Simulation summary

Task: estimate the r2SCAN with spin-orbit coupling result for CsBaTa<sub>2</sub>S<sub>6</sub> [C2].
Answer: spin splitting at the valence edge in r2SCAN 5 meV, spin splitting at the conduction edge in r2SCAN 3 meV, Rashba coefficient of the conduction edge in r2SCAN 0.16 eV Å, share of the conduction edge's spins on one axis in r2SCAN 59 % and overall share of the conduction edge's spins on one axis in r2SCAN 59 %

Q: What does r2SCAN with spin-orbit coupling give for PtSnTe [P2<sub>1</sub>3]?
A: The spin splitting at the valence edge in r2SCAN is 53 meV, the spin splitting at the conduction edge in r2SCAN is 27 meV and the valley splitting of the valence edge in r2SCAN is 53 meV.

Q: What does r2SCAN with spin-orbit coupling give for CsLaIrH<sub>5</sub> [P4/nmm]?
A: The spin splitting at the valence edge in r2SCAN is 0.000 meV, the Rashba coefficient of the valence edge in r2SCAN is 0.00 eV Å, the spin splitting at the conduction edge in r2SCAN is 0.000 meV, the Rashba coefficient of the conduction edge in r2SCAN is 0.00 eV Å and the valley splitting of the valence edge in r2SCAN is 0.000 meV.

Q: What does r2SCAN with spin-orbit coupling give for La2ThSnS3 [Cc]?
A: The spin splitting at the valence edge in r2SCAN is 41 meV, the spin splitting at the conduction edge in r2SCAN is 12 meV, the Rashba coefficient of the conduction edge in r2SCAN is 0.14 eV Å, the share of the conduction edge's spins on one axis in r2SCAN is 67 % and the overall share of the conduction edge's spins on one axis in r2SCAN is 67 %.